{"formula": "monoclinic Sn2GeSe2S", "sg": "No. 8", "xc": "HSE03", "ΔH_mix relative to Sn2GeSe3 (P3m1) and Sn2GeS3 (P3m1) [meV atom⁻¹]": 1.362}